Computed values

the reaction HCOOH* → CHOH* + O* on Ru(0001) precovered with 1.3 dmbd per nm², 1.59 nm² cell, dmbd: 2,3-dimethylbutadiene; harmonic transition-state theory on rev-vdW-DF2 (remark: this method missed its lab check on clean surfaces' barriers; any barrier to entering the layer is left out); log10 of the reaction probability per collision from the gas (300 °C, if the layer doesn't block it) -3.2
an O vacancy with added Cl near the interface of amorphous HfO2 on amorphous SiO2, 1.2 Å into the amorphous HfO2 from interface 1; TASK (remark: one site in one model; the glass itself may hold the carrier; includes a wider rearrangement of the stack; the same calculation in HSE06 missed its lab check); transition level above valence band of amorphous HfO2 (+1/-1) 4.56 eV
a single Zn adatom on Si(100)-(2×1), with one OH and one H on each dimer, and every OH on the same side of the row; transition-state theory on rev-vdW-DF2 with r2SCAN+rVV10's prefactor (remark: the same calculation in r2SCAN+rVV10 missed its lab check on barriers; the adatom is only metastable, as it can react with the surface; the search for paths was incomplete; a lower route may have been missed; the saddle is unconfirmed); rate per path of hopping in the easiest direction (25 °C) 4.4e+10 s⁻¹; rate per path of hopping in the easiest direction (100 °C) 1.3e+11 s⁻¹; rate per path of hopping in the easiest direction (250 °C) 4.3e+11 s⁻¹
monoclinic ZrO2 (P21/c), tellurium incorporated on the oxygen sublattice, charge +1, spin 1/2, on the O site with 3 Zr at a mean 2.09 Å, about C1 symmetry, nucleus: O with 3 Zr at 2.07 to 2.22 Å, 3.03 Å from the atom with the most spin; HSE06 (remark: this charge is never the stable one); principal ¹⁷O hyperfine value (smallest in size) -3.75 MHz; principal ¹⁷O hyperfine value (middle in size) -3.88 MHz; principal ¹⁷O hyperfine value (largest in size) -12.3 MHz; core-polarization part of the isotropic ¹⁷O hyperfine coupling 2.05 MHz
gaseous SiFBrI2, name: bromofluorodiiodosilane; G0W0@ωB97X-D3(BJ)//ωB97X-D3(BJ); binding energy of occupied level 1 (counted from the highest, with levels of like energy grouped) 10.1 eV; binding energy of occupied level 2 (counted from the highest, with levels of like energy grouped) 10.3 eV; binding energy of occupied level 3 (counted from the highest, with levels of like energy grouped) 10.6 eV; binding energy of occupied level 4 (counted from the highest, with levels of like energy grouped) 10.9 eV; binding energy of occupied level 5 (counted from the highest, with levels of like energy grouped) 11.3 eV; binding energy of occupied level 6 (counted from the highest, with levels of like energy grouped) 11.8 eV
Si2H6* → 2 SiH3* on F-precovered Mo(110) (7.1 F/nm²), supercell area of 1.12 nm²; harmonic transition-state theory on r2SCAN+rVV10//rev-vdW-DF2 (remark: the same calculation in rev-vdW-DF2 missed its lab check on clean surfaces' barriers; the layer rearranges into a higher form than its reference, and a lower one may exist; an adsorbed state may be short-lived; no saddle, and the path may rise further); log10 of the backward rate constant in s⁻¹ (300 °C, per site at unit coverages) 9.0
Cu (Fm-3m), random distribution of Rh on the Cu sublattice, concentration of 2.9 per 100 host sites; PBEsol; root-mean-square displacement of the atoms from their lattice sites 0.02 Å; largest principal strain against the perfect crystal at equal volume (in any cell, uncertain by up to 2 points) 0.2 %
unsupported (0001)-oriented slab of 6 cation layers from the P-3m1 hexagonal polymorph of La2O3, hkl for a, b, c = 3.9, 3.9, 6.1 Å, (2×2) lateral supercell, no adsorbates, 1 Y_La in each 53 Å² surface cell, dopants mid-film; r2SCAN+rVV10 (remark: not checked against measurements); mean effective coordination number of Y 5.8; mean bond length of Y 2.342 Å; mean Bader charge of Y 2.20 e; mean change in the bond vectors far from the dopants 0.03 Å
WSe2 multilayer of 6 layers in the AbA BcB AbA CaC BcB CaC stacking order, stacking notation starts at the bottom, capitals mark anions; rev-vdW-DF2 with spin-orbit coupling (remark: not checked against measurements); mean electrostatic potential at layer 2's atoms minus layer 1's (from the bottom) -40.4 mV; mean electrostatic potential at layer 3's atoms minus layer 2's (from the bottom) 51.0 mV; mean electrostatic potential at layer 4's atoms minus layer 3's (from the bottom) 52.9 mV; mean electrostatic potential at layer 5's atoms minus layer 4's (from the bottom) 51.4 mV; mean electrostatic potential at layer 6's atoms minus layer 5's (from the bottom) -59.9 mV
T-phase (P4mm) PbTiO3 (001) layer between two grounded Cu (001) contacts, film of 16 cation planes, TiO2 (bottom) and PbO (top) terminations, fcc Cu electrodes coherently strained to the film, sharp interfaces, monodomain, spontaneously switched from P down to P up; RPBE on r2SCAN+rVV10 geometries (remark: the same calculation in HSE06 missed its lab check; the electrode is strained by up to 8.7%; a band edge is near the Fermi level in r2SCAN+rVV10, so carriers may spill into the film); electron barrier (interface that the polarization points away from) 0.79 eV; electron barrier (interface that the polarization points toward) 0.13 eV; hole barrier (interface that the polarization points away from) 0.96 eV; hole barrier (interface that the polarization points toward) 1.61 eV
In-Zn-O in the amorphous phase (In:Zn at. ratio 2:1), O atom (bonded to 2 In and 2 Zn; 3.27 Å from the defect) at interstitial H (charge -1; as H on metal; nearest metals Zn at 1.7 Å, In at 2.0 Å, Zn at 2.5 Å, In at 3.1 Å and In at 3.3 Å); r2SCAN (remark: such values missed their lab check; a learned potential made the glass; usually not the lowest form at this charge; includes a lasting rearrangement of the glass; the sign means little, as η is near 1); quadrupole coupling C_Q of ¹⁷O 1.46 MHz; field-gradient asymmetry η 0.92
the gas-phase protolysis Co(CH2CHCH2)(CO)3 + CH3CH(CH3)OH → Co(CH3CH(CH3)O)(CO)3 + CH3CHCH2; ωB97M-V//ωB97X-D3(BJ) (remark: this method missed its lab check on activation energies); activation enthalpy at 298 K (from separated reactants, singlet path) 98.8 kJ/mol
ZrO2:Lu (Pca2₁, 6.25% cation-site substitution, 1.56% of O sites vacant for charge balance), (001) film, 0% biaxial strain, Zr30Lu2O63 SQS cell, homogeneous polarization switching with polar and spacer layers interchanged; PBEsol (remark: the same calculation in r2SCAN+rVV10 missed its lab check; real films switch at far lower fields); intrinsic coercive field from the path's steepest slope (forward) 7.7 MV/cm; intrinsic coercive field from the path's steepest slope (backward) 6.3 MV/cm
reaction Rh(C2H4)2(acac)* → Rh(C2H4)(acac)* + C2H4* on Rh(211) precovered with 7.9 NH per nm², 1.78 nm² cell, acac: acetylacetonate; r2SCAN+rVV10//rev-vdW-DF2 (remark: the same calculation in rev-vdW-DF2 missed its lab check on clean surfaces' barriers; a lower path, on which other bonds change too, may exist; the slab's lower magnetic state isn't used; it binds differently on the clean surface); energy of the transition state less that on the clean surface, both relative to the gas 3.34 eV
VSi2 (P6222), C40, [01-10](0001) shear, all other σ_ij = 0; r2SCAN; shear modulus (at small strain) 146 GPa
hexagonal wurtzite ZnO with 8.33% anion-site S doping, relaxed lattice, Zn48O44S4 simulation cell; r2SCAN+rVV10; volume per cation site 24.41 Å³; c/a ratio 1.615; mean internal parameter u 0.3788
alpha-quartz SiO2, hafnium incorporated on the silicon sublattice complexed with germanium incorporated on the silicon sublattice, charge -1, spin 1/2, about C1 symmetry, nucleus: Hf with 5 O at 1.92 to 2.55 Å, part of the defect, 3.14 Å from the atom with the most spin; DD-PBE0 on HSE06 geometries (remark: a lower, rearranged state exists); net spin on the atom (in its Voronoi cell) 0.001 electrons
C (Fd-3m), Ir on C's site, charge -1, no free-carrier scattering, 1e20 defects/cm³; PBEsol (partly with r2SCAN force constants) + T-matrix and Boltzmann transport (remark: the same calculation in r2SCAN missed its lab check on dopants that give free carriers; from a small supercell, whose images affect the defect strongly; the force constants are rough); mean phonon-defect scattering rate (4 THz) 220 ns⁻¹; mean phonon-defect scattering rate (6 THz) 160 ns⁻¹; mean phonon-defect scattering rate (8 THz) 77 ns⁻¹; mean phonon-defect scattering rate (12 THz) 130 ns⁻¹; mean phonon-defect scattering rate (16 THz) 170 ns⁻¹; mean phonon-defect scattering rate (24 THz) 120 ns⁻¹
vacuum-separated HfO2 (110) slab containing 6 cation planes and constructed from the tetragonal structure (space group P42/nmc), hkl in the 3.6 × 3.6 × 5.2 Å cell setting, 2 NH3/26 Å² adsorbed on each face; r2SCAN+rVV10 (remark: the same calculation in HSE06 missed its lab check; it may have no barrier to the lower form; sensitive to the arrangement of H; only metastable; the k-mesh can miss a band edge); ionisation energy (from the bulk band edge, mean of both faces) 5.53 eV
gas-phase dissociation CoH(cod)⁺ (rearranged) → CoH + cod⁺, cod: 1,5-cyclooctadiene; ωB97M-V//ωB97X-D3(BJ) (remark: not checked against measurements; a ground state's spin is unsure; spin-contaminated); dissociation energy at 0 K 3.68 eV
one calcium atom on an unsupported 1T-phase HfSe2 monolayer with one selenium vacancy on the upper side, at its adsorption site for approach from above, sheet supercell of 47 atoms; HSE06+rVV10 on r2SCAN+rVV10 geometries (remark: the spin state depends on the k-mesh); highest filled level relative to the vacuum (on the atom's side) -4.32 eV; lowest empty level relative to the vacuum (on the atom's side) -4.06 eV
non-crystalline SiO2 on top of a single MoS2 monolayer, Si atom (bonded to 3 O at 1.65 to 1.66 Å and 1 Si at 2.42 Å; 1.4 Å from the defect's centre; 3.3 Å into the amorphous SiO2 from the interface) at an O vacancy (charge 0; 2.7 Å into the amorphous SiO2 from the interface) in a stack; PBEsol ΔSCF on HSE06+D3(BJ) geometries (remark: atoms' shifts narrowly missed their lab check; one small model of the interface; the frozen core made Si's shifts 12% too large in test molecules); core-level Si 2p binding-energy shift (relative to the mean line inside the amorphous SiO2 without the defect) -0.65 eV; initial-state part of the Si 2p shift (relative to the mean line inside the amorphous SiO2 without the defect) -0.08 eV; final-state (screening) part of the Si 2p shift (relative to the mean line inside the amorphous SiO2 without the defect) -0.57 eV
(0001) surface of β-Si3N4 with NH2 and NH coverages of 6.0 and 6.0 nm⁻², C atom (in a molecule with no bond to the surface; bonded to 3 C and Hf; one of 2 alike) of intact adsorbed Hf(MeCp)2Me(OMe), surface coverage 0.67 nm⁻²; r2SCAN+rVV10; shortest bond length C-C 1.42 Å; longest bond length C-C 1.49 Å; bond length C-Hf 2.55 Å; height above the adsorbate-free surface's top heavy atom 3.8 Å
amorphous SiO_x network with stoichiometry x = 1.5 (represented by Si44O66), one NH3 molecule; transition-state theory on r2SCAN+rVV10 (remark: not checked against measurements; the glass is a bond-switching model; for the intact gas, which may also react with the glass; uncertain by an order of magnitude or more; a real film may be far more permeable; in some cells a lower path may be missing, or the gas only turns or shifts at the saddle, or one of the path's saddles is unconfirmed, so the barrier may be too low); log10 of the permeability in mol/(m s Pa) (dilute gas, 200 °C, median over 5 cells) -24.3; log10 of the permeability in mol/(m s Pa) (dilute gas, 400 °C, median over 5 cells) -21.8; log10 of the permeability in mol/(m s Pa) (dilute gas, 900 °C, median over 5 cells) -18.8